Formula & Symmetry & System & Method & Remark & Result \\
\hline
tetragonal iron disilicide & - & - & r2SCAN & - & near-Fermi-level density of states (DOS, window half-width ≈ 0.4 eV) 0.379 states/eV per atom \\
EuNi2Si2 & I4/mmm, No. 139 & - & r2SCAN & - & near-Fermi-level density of states (DOS, window half-width ≈ 0.4 eV) 1.421 states/eV per atom; max. atomic spin moment ms 6.705 μ_B \\
Pd2InF8 & C2/m, No. 12 & under uniaxial strain of +1% in the [010] direction, other dimensions fixed & HSE06 & - & near-Fermi-level density of states (DOS, window half-width ≈ 0.4 eV) 0.109 states/eV per atom; strain-induced change in total energy 0.660 meV atom⁻¹; uniaxial stress (tension positive) 1.488 GPa \\
La2BiO3 & C2/m & - & r2SCAN & - & near-Fermi-level density of states (DOS, window half-width ≈ 0.4 eV) 0.298 states/eV per atom; maximum zone-centre phonon frequency ω_max of the modelled cell 537.2 cm^-1 \\
Ir2CrGaO8 & Immm, No. 71 & - & rMS-RPBEl & - & near-Fermi-level density of states (DOS, window half-width ≈ 0.4 eV) 0.374 states/eV per atom; spin polarization ratio near the Fermi energy -3.80 %; max. atomic spin moment ms 2.401 μ_B \\
Sc4HfTiIr6 & C2/m & +1% biaxial strain in the (100) plane, other dimensions held & r²SCAN+SOC & - & near-Fermi-level density of states (DOS, window half-width ≈ 0.4 eV) 0.445 states/eV per atom \\
TiIrRh2 & P4/mmm, No. 123 & - & HSEsol & - & near-Fermi-level density of states (DOS, window half-width ≈ 0.4 eV) 0.567 states/eV per atom \\
HfRh & P2_1/m, No. 11 & - & r2SCAN & - & near-Fermi-level density of states (DOS, window half-width ≈ 0.4 eV) 0.586 states/eV per atom; maximum zone-centre phonon frequency ω_max of the modelled cell 196.6 cm^-1 \\
Ba3Ti2S6 & I4/mmm, No. 139 & (001) biaxial strain, ε = -0.5% & HSE06 & doubtful: the run may have ended in a false, metastable or unconverged electronic or spin state & near-Fermi-level density of states (DOS, window half-width ≈ 0.4 eV) 0.459 states/eV per atom; spin polarization ratio near the Fermi energy 40.08 %; max. atomic spin moment ms 0.223 μ_B \\
Sc6In2CN & Fm-3m, No. 225 & - & r2SCAN & - & near-Fermi-level density of states (DOS, window half-width ≈ 0.4 eV) 0.340 states/eV per atom \\
Cu2PbTe3 & Cm, No. 8 & - & r2SCAN & - & near-Fermi-level density of states (DOS, window half-width ≈ 0.4 eV) 0.513 states/eV per atom; maximum zone-centre phonon frequency ω_max of the modelled cell 171.3 cm^-1 \\
Ru4NiPd3Si4 & I-42m, No. 121 & - & LDA & - & near-Fermi-level density of states (DOS, window half-width ≈ 0.4 eV) 0.972 states/eV per atom; max. atomic spin moment ms 0.001 μ_B \\
CaY3Pt4Cd2 & C2, No. 5 & - & mTASK & - & near-Fermi-level density of states (DOS, window half-width ≈ 0.4 eV) 0.469 states/eV per atom \\
Ti3TaSe6Te2 & P2/m, No. 10 & constrained to the Hf3TaSe6Te2 lattice & MS-B86bl & - & near-Fermi-level density of states (DOS, window half-width ≈ 0.4 eV) 0.506 states/eV per atom \\
TaWV2S8 & P3m1 & - & rVV10 & - & near-Fermi-level density of states (DOS, window half-width ≈ 0.4 eV) 0.395 states/eV per atom; spin polarization ratio near the Fermi energy -23.22 %; Hill shear modulus 28.53 GPa; Young's modulus (Voigt–Reuss–Hill average) 72.78 GPa; elastic constant C11 184.6 GPa; elastic constant C12 55.76 GPa \\
Ti2S3Se & C2/m & - & vdW-DF-C09 & - & near-Fermi-level density of states (DOS, window half-width ≈ 0.4 eV) 0.286 states/eV per atom \\
Sc6Bi3TeSe2 & C2/m, No. 12 & - & LDA & - & near-Fermi-level density of states (DOS, window half-width ≈ 0.4 eV) 0.553 states/eV per atom \\
NbV3Ni8 & Immm & - & PBEsol & doubtful: it relaxed to a cell whose proportions differ from the given one's by over 8% & near-Fermi-level density of states (DOS, window half-width ≈ 0.4 eV) 0.763 states/eV per atom; maximum zone-centre phonon frequency ω_max of the modelled cell 288.5 cm^-1; mixing energy relative to NbNi2 and VNi2 in the I4/mmm structure 11.76 meV atom⁻¹ \\
NbVF6 & I4/mmm, No. 139 & under uniaxial strain of +0.5% in the [110] direction & LDA & - & near-Fermi-level density of states (DOS, window half-width ≈ 0.4 eV) 0.559 states/eV per atom; max. atomic spin moment ms 2.213 μ_B \\
V4Rh4ZnIn3 & I4mm & - & PBEsol & doubtful & near-Fermi-level density of states (DOS, window half-width ≈ 0.4 eV) 0.786 states/eV per atom \\
CoAl2 & Fm-3m, No. 225 & - & revTPSS & - & near-Fermi-level density of states (DOS, window half-width ≈ 0.4 eV) 0.596 states/eV per atom \\
Y6Zn3AlGa2 & Immm, No. 71 & - & PBEsol & - & near-Fermi-level density of states (DOS, window half-width ≈ 0.4 eV) 0.642 states/eV per atom \\
Sc2O & Fddd, No. 70 & - & r²SCAN+D3(BJ)-ATM & - & near-Fermi-level density of states (DOS, window half-width ≈ 0.4 eV) 0.608 states/eV per atom \\
Pt2InF8 & C2/m, No. 12 & - & r2SCAN & - & near-Fermi-level density of states (DOS, window half-width ≈ 0.4 eV) 0.230 states/eV per atom \\